Calculated properties

1. 4H-SiC in P63mc, interstitial Fe, 4H polytype, charge -1, spin 1/2, about C1 symmetry, nucleus: C with 4 Si at 1.79 to 1.98 Å and 1 Fe at 2.00 Å, 2.0 Å from the atom with the most spin: PBEsol on HSE06 geometries A_iso(¹³C) -2.89 MHz, dipolar ¹³C hyperfine coupling constant T (A∥ = a_iso + 2T) 3.58 MHz, spin density integrated over the atom's Voronoi cell 0.035 electrons
2. diamond (C), O_C-V_C, charge 0, spin 1, about C3v symmetry, nucleus: C with 4 C at 1.50 to 1.56 Å, 1.5 Å from the atom with the most spin, mean of 6 alike: r2SCAN on HSE06 geometries (remark: in a test radical the isotropic part was over 25% off the all-electron value) A_iso(¹³C) -7.01 MHz, dipolar ¹³C hyperfine coupling constant T (A∥ = a_iso + 2T) 1.14 MHz